DFT results

WMn₂Si(110) surface (Fm3̄m, no. 225), 6.1 Å film; HISS (remark: doubtful: it includes the strain energy of another functional's geometry); surface energy: 1.68 J/m2
Hf₆MnZn₅(001) surface (Immm, no. 71), 13.7 Å film; SevenNet-l3i5 (machine-learned potential); surface energy: 1.09 J/m2
NaH₃ZnO₃(110) surface (P4₂bc, no. 106), 7.6 Å film; DFT-PBEsol; surface energy: 0.71 J/m2
Y₂GeAs(001) surface (Cmcm, no. 63), 7.9 Å film; DFT (LDA) (remark: doubtful: it includes the strain energy of another functional's geometry); surface energy: 1.42 J/m2
La₂YNi₂B₂N₃(100) surface (I4/mmm, no. 139), 7.3 Å film; DFT (LDA) (remark: doubtful: it includes the strain energy of another functional's geometry); surface energy: 1.83 J/m2
ZrPtIn(110) surface (F4̄3m, no. 216), 9.0 Å film; SG4 (remark: doubtful: it includes the strain energy of another functional's geometry); surface energy: 1.55 J/m2
NaMg₂AlSe₄(100) surface (I4̄2m, no. 121), 15.7 Å film; PET-MAD-S 1.6 (machine-learned potential); surface energy: 0.68 J/m2
VNiGe (Pnma), (110) surface, 9.3 Å film; PET-MAD-S 1.6 (machine-learned potential); surface energy: 2.18 J/m2
Ca₄PtAu(001) surface (C2/c, no. 15), 8.2 Å film; WC (remark: doubtful: it includes the strain energy of another functional's geometry); surface energy: 0.90 J/m2
ZrMo₃C₂N₂(010) surface (C2/m, no. 12), 5.9 Å film; r2SCAN+SOC (remark: doubtful: it includes the strain energy of another functional's geometry); surface energy: 2.44 J/m2
In₂BPAs₂(100) surface (Imm2, no. 44), 7.6 Å film; DFT-HSE06 (remark: doubtful: it includes the strain energy of another functional's geometry); surface energy: 0.32 J/m2
ZrTaC₂(001) surface (P4/nmm, no. 129), 9.1 Å film; DFT-PBEsol; surface energy: 1.76 J/m2